| crystal | space group | system | functional | remark | result |
|---|---|---|---|---|---|
| the Σ5 (310)[001] symmetric tilt grain boundary in fcc Rh | - | - | PBEsol + Landauer transport | the same calculation in r2SCAN missed its lab check | resistance–area product (RA) 0.545 fΩ m²; average electron reflection coefficient 56.1 %; areal Landauer conductance 1.031 ×10¹⁵ S/m² |
| polar orthorhombic (Pca21) HfO₂ with Ce on 6.25% of the cation sites | - | (111) film at -1% biaxial strain, one quasi-random Hf30Ce2O64 cell, single domain, axis 1 the long one and 3 along the polarization as counted from fluorite | DFT (PBEsol) | not checked against measurements | piezoelectric strain coefficient d33,f of a clamped thin film, normal to the film plane -2.62 pm/V |
| gas-phase dissociation Hf(NMe2)2(OMe)⁻ → Hf(NMe2)(OMe) + NMe2⁻ | - | - | ωB97M-V//ωB97X-D3(BJ) | not checked against measurements | dissociation energy at 0 K 3.36 eV |
| B2 AuCd | Pm3̄m | r2SCAN structure | r²SCAN + Boltzmann transport with a constant relaxation time | this method missed its lab check on Hall coefficients for a constant mean free path; the lattice has imaginary phonons at 295 K in one or more functionals; the mean Hall coefficient's sign depends on the scattering that is assumed | ordinary Hall coefficient R0 in the weak-field limit at 295 K (negative for electron-like carriers) -0.064 ×10⁻¹⁰ m³/C |
| CaSi2 | R-3m | Ca vacancy | LAK + defect scattering theory | not checked against measurements | isotropic average of the dilute-limit defect resistivity per at.% 47.9 μΩ cm per at.% |
| (benzene)(1,3-cyclohexadiene)ruthenium adsorbed on diamond(100)-(2×1), with one H on each dimer atom | - | coverage 0.99 per nm², intact | RPBE-D3//r²SCAN+rVV10 | not checked against measurements | binding energy to the surface (negative if bound) -0.55 eV |
| gas-phase dissociative ionization e⁻ + Se(SiMe3)F → Se(SiMe3)⁺ + F + 2 e⁻ | - | - | ωB97M-V//ωB97X-D3(BJ) | not checked against measurements | thermochemical threshold at 0 K 11.74 eV |
| rutile GeO2 | P42/mnm | N on O's site next to interstitial H, charge +1, spin 1/2, about Cs symmetry, nucleus: O with 3 Ge at 1.88 to 1.91 Å, 2.69 Å from the atom with the most spin, mean of 2 alike | r²SCAN on HSE06 geometries | in a test radical the isotropic part was over 25% off the all-electron value | ¹⁷O hyperfine coupling (Axx + Ayy + Azz)/3 -1.94 MHz; ¹⁷O dipolar hyperfine coupling T (A∥ = a_iso + 2T) -2.89 MHz |